Simulation summary

formula & space group & case & functional & remark & result \\
\hline
Ga & Cmce & (010) surface, 3.9 Å film & DFT (LDA) & doubtful & density of states within about 0.2 eV of the Fermi level 0.358 states/eV per atom \\
TaC & - & (110) film, about 8 Å thick, with Zr for the outermost Ta & PW91 & - & density of states within about 0.2 eV of the Fermi level 0.257 states/eV per atom \\
W₂MoSi₆ & C2/m, monoclinic & (100) face, 5.9 Å film & rev-vdW-DF2 & - & density of states within about 0.2 eV of the Fermi level 0.453 states/eV per atom \\
CsCl-type RuTi & - & - & DFT-PBEsol & - & density of states within about 0.2 eV of the Fermi level 0.269 states/eV per atom; mean Fermi velocity 6.599 10⁵ m/s \\
HfWN₂ & P6̄m2, hexagonal & (112̄0) face, 5.9 Å film & DFT-PBEsol & - & density of states within about 0.2 eV of the Fermi level 0.480 states/eV per atom \\
TiTe₂ & Fd3̄m, cubic & (001) face, 10.8 Å film & DFT-PBEsol & doubtful & density of states within about 0.2 eV of the Fermi level 0.359 states/eV per atom \\
PdZnAl4 & R-3m & (11-20) surface, 8.3 Å film & DFT (r2SCAN) & - & density of states within about 0.2 eV of the Fermi level 0.415 states/eV per atom \\
TiSi2-type TiGe₂ & - & (001) face, 6.6 Å film & DFT-PBEsol & - & density of states within about 0.2 eV of the Fermi level 1.032 states/eV per atom \\
HfZrN2 & P4/mmm & (110) surface, 9.0 Å film & DFT-PBEsol & - & density of states within about 0.2 eV of the Fermi level 0.432 states/eV per atom \\
TiCoNiAl & P4mm, tetragonal & - & DFT-PBE & - & density of states within about 0.2 eV of the Fermi level 0.799 states/eV per atom; mean Fermi velocity 2.666 10⁵ m/s; spin polarisation near the Fermi level 8.30 %; largest spin moment on one atom 0.714 μB \\
TiP-type HfP & P6₃/mmc, hexagonal & (112̄0) face, 7.3 Å film & DFT-PBEsol & - & density of states within about 0.2 eV of the Fermi level 0.547 states/eV per atom \\
Ge₃C & P6̄m2, hexagonal & (112̄0) face, 5.4 Å film & DFT (r2SCAN) & - & density of states within about 0.2 eV of the Fermi level 0.239 states/eV per atom \\
PtCoGeSi & P4mm, tetragonal & - & vdW-DF-C09 & doubtful & density of states within about 0.2 eV of the Fermi level 0.552 states/eV per atom \\
Pt₂Si₃ & P6₃/mmc, hexagonal & (0001) face, 6.1 Å film & DFT-PBEsol & doubtful & density of states within about 0.2 eV of the Fermi level 0.359 states/eV per atom \\
NiNb₂S₅ & Cmcm, orthorhombic & 2D form, 1 layer & PBE+D3(BJ) & - & density of states within about 0.2 eV of the Fermi level 0.227 states/eV per atom \\
HfWO4 & I-4m2 & - & vdW-DF-cx & - & density of states within about 0.2 eV of the Fermi level 0.493 states/eV per atom \\
1T-VS₂ & P3̄m1, trigonal & 2D form, 4 layers & r²SCAN+D3(BJ) & - & density of states within about 0.2 eV of the Fermi level 0.731 states/eV per atom \\
SnSi₂CGe₂ & I4̄m2, tetragonal & (100) face, 5.5 Å film & DFT-PBEsol & doubtful & density of states within about 0.2 eV of the Fermi level 0.493 states/eV per atom \\
TaNbC2 & P-6m2 & (11-20) surface, 7.4 Å film & DFT-PBEsol & - & density of states within about 0.2 eV of the Fermi level 0.549 states/eV per atom \\
Zr3Si2 & - & (100) film, about 11 Å thick, with Ga for the outermost Si & DFT (LDA) & - & density of states within about 0.2 eV of the Fermi level 1.029 states/eV per atom \\
CuAl₂SiN₄ & P6̄m2, hexagonal & (112̄0) face, 4.7 Å film & DFT-PBEsol & - & density of states within about 0.2 eV of the Fermi level 0.301 states/eV per atom \\
Li₂GaPTe & P4/mmm, tetragonal & (110) face, 10.2 Å film & DFT (r2SCAN) & - & density of states within about 0.2 eV of the Fermi level 0.224 states/eV per atom \\
CoNiGeSi & Pmc21 & (010) surface, 11.7 Å film & vdW-DF2 & - & density of states within about 0.2 eV of the Fermi level 0.358 states/eV per atom \\
ScCd₃ & P6₃/mmc, hexagonal & (0001) face, 12.0 Å film & DFT (r2SCAN) & - & density of states within about 0.2 eV of the Fermi level 0.511 states/eV per atom \\